Simulation summary

Formula; Space group; Case; Theory; Result
ordered Cd0.25Zn0.75O; P-4m2, #115; -1% uniaxial strain along [001]; DFT-HSE06; "lattice constant a 3.320 Å; lattice constant c 9.358 Å; density 5.998 g/cm³; mean distance to the nearest neighbour 2.010 Å; shortest distance from Zn to its first shell of neighbours 1.985 Å; longest distance from Zn to its first shell of neighbours 1.987 Å"
Sb3AlNAs3; Cm, #8; -1.5% biaxial strain in the (001) plane; DFT-PBEsol; "lattice constant a 15.03 Å; lattice constant b 3.809 Å; lattice constant c 6.573 Å; density 5.570 g/cm³; mean distance to the nearest neighbour 2.343 Å; shortest distance from Al to its first shell of neighbours 1.856 Å"
SiBr3; R-3, #148; at 3 GPa; HSE06+D3; "lattice constant a 6.256 Å; lattice constant c 20.16 Å; density 3.905 g/cm³; mean distance to the nearest neighbour 2.184 Å; shortest distance from Br to its first shell of neighbours 2.184 Å; longest distance from Br to its first shell of neighbours 2.184 Å"
RbPbTlBr6; P312; -; DFT-r2SCAN; "lattice constant a 7.578 Å; lattice constant c 7.324 Å; density 4.451 g/cm³; mean distance to the nearest neighbour 2.884 Å"